With GGA-PBEsol, we obtain for a neutral interstitial O atom in rhombohedral MnS (manganese sulfide) [R-3m, rhombohedral] (periodic cell with 28 atoms) (remark: doubtful: the moment doesn't fit the electron count, so bands are partly filled on this k-mesh) a net spin moment of the cell of 1.565 μB and a largest spin moment on one atom of 3.972 μB. Calculations on the (001) surface of rock-salt TiC [Fm-3m] (8.6 Å film) with GGA-PBEsol yield a density of states within about 0.2 eV of the Fermi level of 0.164 states/eV per atom. Calculations on a Bi atom occupying a Se lattice site (next to 3 Mo) in trigonal TaMoS2Se2 [P3m1, trigonal] (1 in every 8 substituted) with GGA-PBE yield a density of states within about 0.4 eV of the Fermi level of 0.491 states/eV per atom. Calculations on a Ti atom occupying a W lattice site in trigonal W2C (tungsten carbide) [P-31m, trigonal] (dopant: Ti, 5.56%) with r²SCAN yield a lattice constant a of 5.229 Å, a lattice constant c of 4.754 Å, a mean distance from the doped site to its 3 nearest neighbours of 2.115 Å and a change in volume per atom of -0.103 %. Calculations on a Ge atom occupying a Si lattice site (next to 4 Si) in trigonal SiSn [P3m1, trigonal] (1 in every 12 substituted) with LDA (remark: doubtful: it includes the strain energy of another functional's geometry) yield a substitution energy of -0.12 eV. With HSE, we obtain for monoclinic CaZnBr4 (calcium zinc bromide) [C2/m, monoclinic] a calculated band gap of 4.23 eV. With PET-OMat-S (machine-learned potential), we obtain for triclinic SnGeSeS3 [P1, triclinic] a formation energy of -0.32 eV per atom. Calculations on Ge3C [P3m1] with PBE+D3 yield a density of states within about 0.4 eV of the Fermi level of 0.204 states/eV per atom. With GGA-PBEsol, we obtain for a (110) slab of tetragonal TiRhCoAl intermetallic [P4mm, tetragonal] (4.2 Å thick) a work function of 4.63 eV. Calculations on LiCo6P4 [P-6m2] with WC yield a density of states within about 0.4 eV of the Fermi level of 0.577 states/eV per atom. Calculations on tetragonal Hf4TiSnSi2O16 [P-4m2, tetragonal] with LDA yield a formation energy of -3.38 eV per atom. With HSEsol, we obtain for a Mg atom occupying a Cu lattice site in trigonal Cu2InAlO4 (copper indium aluminum oxide) [P-3m1, trigonal] (1 in every 8 substituted) (remark: doubtful) a net spin moment of the cell of 0.500 μB and a largest spin moment on one atom of 0.047 μB.